Computed values

According to DD-RSH-CAM, PbTi$_{2}$SnO$_{6}$ (Amm2) has a calculated band gap of 2.89 eV. According to rev-vdW-DF2, La$_{2}$Pd$_{6}$P(0001) surface (R$\bar{3}$m) (17.0 Å thin film) has a work function of 4.42 eV. According to hybrid DFT (HSE06), VRh$_{2}$Ga(100) surface (I4/mmm) (3.9 Å thin film) (remark: doubtful: it includes the strain energy of another functional's geometry) has a surface energy of 2.13 J/m². At the DFT (r2SCAN) level, a freestanding sheet of VSiTe (P4/nmm) (1-layer slab) shows a density of states within about 0.2 eV of the Fermi level of 0.560 states/eV per atom. At the DFT (r2SCAN) level, neutral Ti on the Al site (TiAl) in TiGaAl (I4$_{1}$/amd) (24 atoms per supercell) shows a density of states within about 0.4 eV of the Fermi level of 0.509 states/eV per atom. At the hybrid DFT (HSE06) level, YTaAl(100) surface (P4/nmm) (4.1 Å thin film) shows a calculated band gap of 0.00 eV. According to DFT (PBEsol), the (010) face of gadolinium monosilicide (GdSi) (Pnma) (7.7 Å thin film) has a mean distance to the nearest neighbour of 2.680 Å, a distance between the film's outermost nuclei of 5.868 Å and a shortest distance between two atoms of 2.383 Å. At the DFT (r2SCAN) level, Ge3C5 (Cm) shows a density of 5.578 g/cm³, a mean distance to the nearest neighbour of 1.777 Å, a lattice constant a of 11.34 Å, a lattice constant b of 3.077 Å, a lattice constant c of 5.320 Å and a β of the conventional cell of 117.0 °. According to DFT (PBEsol), Cr substituting for Nb in Nb3Al2C (P4132) (1 in 24) (remark: doubtful: the moment doesn't fit the electron count, so bands are partly filled on this k-mesh) has a net spin moment of the cell of 1.616 μB and a largest spin moment on one atom of 1.265 μB. At the DFT (PBEsol) level, Y$_{2}$Pd$_{6}$B (R$\bar{3}$m) shows a bulk modulus of 156 GPa. According to DFT (r2SCAN), Al$_{2}$Cu(010) surface (P2$_{1}$/m) (9.7 Å thin film) has a mean distance to the nearest neighbour of 2.559 Å, a distance between the film's outermost nuclei of 8.472 Å and a shortest distance between two atoms of 2.470 Å. At the DFT (PBEsol) level, ordered Zr$_{0.5}$Ti$_{0.5}$O$_{2}$(100) surface (P$\bar{4}$2$_{1}$m) (4.7 Å thin film) shows an electron affinity of 4.09 eV. At the DFT (r2SCAN) level, a (101) film of Mn2Co4Ga2C (about 8 Å thick (on the ordered crystal's own axes)) shows a magnetic moment of 1.33 μB per atom. At the DFT (PBEsol) level, Co$_{6}$Pd(11$\bar{2}$0) surface (R$\bar{3}$m) (5.0 Å thin film) shows a density of states within about 0.2 eV of the Fermi level of 1.067 states/eV per atom, a spin polarisation near the Fermi level of -70.09 % and a largest spin moment on one atom of 1.949 μB. At the optB88-vdW level, a substitutional I impurity at the Se site (ISe) (next to 3 Nb) in NbMo$_{3}$S$_{4}$Se$_{4}$ (P$\bar{6}$m2) (substituted fraction x = 1/16) shows a density of states within about 0.4 eV of the Fermi level of 0.192 states/eV per atom. At the DFT (PBEsol) level, ordered Mg$_{4}$Ta$_{0.5}$Nb$_{1.5}$O$_{9}$ (P3) shows a volume of 10.7 Å³ per atom. At the DFT (r2SCAN) level, the (100) surface of La2Sb (I4/mmm) (9.1 Å film) shows a mean distance to the nearest neighbour of 3.258 Å, a distance between the film's outermost nuclei of 7.483 Å and a shortest distance between two atoms of 3.165 Å. At the DFT (r2SCAN) level, LaAgSe$_{2}$O$_{8}$ (P$\bar{3}$m1) shows a formation energy of -1.37 eV per atom. At the MACE-MPA-0 (machine-learned potential) level, a substitutional Y impurity at the Ag site (YAg) in 3R-silver indium oxide (substituted fraction x = 1/16) shows a substitution energy of -3.96 eV. According to vdW-DF-C09, neutral Pb on the Ge site (PbGe) in PbGe$_{2}$Br$_{6}$ (R$\bar{3}$m) (vs. pure elements, 36 atoms/cell) (remark: doubtful: it includes the strain energy of another functional's geometry) has a formation energy of -0.75 eV. According to r2SCAN+D3(BJ), a neutral Pd-on-Sn antisite in a sheet of Pd5SnTe2 (32-atom cell) has a work function of 4.56 eV. According to BEEF-vdW, La$_{3}$Ir$_{8}$In (Cm) has a density of states within about 0.4 eV of the Fermi level of 0.906 states/eV per atom. According to DFT (r2SCAN), a substitutional N impurity at the O site (N$_{\mathrm{O}}$) (site 5 of 7) in SrV$_{2}$P$_{4}$O$_{14}$ (P$\bar{1}$) (substituted fraction x = 1/28) has a net spin moment of the cell of 7 μB and a largest spin moment on one atom of 1.643 μB. According to DFT-LDA, a substitutional Ba impurity at the Sr site (BaSr) in SrIrRh$_{2}$Ga$_{4}$ (R$\bar{3}$m) (substituted fraction x = 1/4) has a density of states within about 0.4 eV of the Fermi level of 0.408 states/eV per atom. At the vdW-DF2 level, neutral Hf on the Sn site (HfSn) (site 1 of 2) in HfSnS$_{4}$ (P3m1) (vs. pure elements, 48 atoms/cell) (remark: doubtful: it includes the strain energy of another functional's geometry) shows a formation energy of -3.71 eV. At the DFT (PBEsol) level, MoRh$_{2}$Cu (I4/mmm) (remark: doubtful: it relaxed to a cell whose proportions differ from the given one's by over 8%) shows a density of states within about 0.4 eV of the Fermi level of 0.637 states/eV per atom, a shear modulus (Hill average) of 111.9 GPa, a Young's modulus (Hill average) of 295.2 GPa, a Poisson's ratio (Hill average) of 0.319, a longitudinal speed of sound in a polycrystal of 6.096 km/s and a transverse speed of sound in a polycrystal of 3.145 km/s. At the DFT-LDA level, Zn$_{2}$Al$_{7}$ (P$\bar{3}$1m) (remark: doubtful) shows a density of states within about 0.4 eV of the Fermi level of 0.330 states/eV per atom. At the DFT (r2SCAN) level, NbNiCuAl(110) surface (F$\bar{4}$3m) (6.3 Å thin film) shows a density of states within about 0.2 eV of the Fermi level of 0.604 states/eV per atom. At the HSE06+D3(BJ) level, a substitutional Pb impurity at the Bi site (PbBi) (site 2 of 3) in Bi$_{3}$SbSe$_{3}$Te$_{3}$ (Cm) (substituted fraction x = 1/9) (remark: doubtful: it includes the strain energy of another functional's geometry) shows a substitution energy of 0.19 eV. According to optB86b-vdW, MgAg$_{2}$TeSe$_{4}$(110) surface (Imma) (13.9 Å thin film) has a density of states within about 0.2 eV of the Fermi level of 0.410 states/eV per atom. According to DFT (PBEsol), Ra$_{2}$Sr$_{4}$NiPdO$_{10}$ (C2/m) has a calculated band gap of 0.00 eV. According to r2SCAN+rVV10, NiAs-type aluminium arsenide has a density of states within about 0.4 eV of the Fermi level of 0.176 states/eV per atom.